DFT results

Rb5AuO2S (P4/mmm) / r2SCAN+rVV10 / energy separation between the two highest valence bands: 0.00 eV
Cs3RbK4Cl8 (R-3m, rhombohedral) / r2SCAN+rVV10 / energy separation between the two highest valence bands: 0.00 eV
RbLa2Ti2TaO10 (P4mm, tetragonal) / DFT-r2SCAN / energy separation between the two highest valence bands: 0.00 eV
La2AcO4Br (P4/mmm, tetragonal) / DFT-r2SCAN / energy separation between the two highest valence bands: 0.09 eV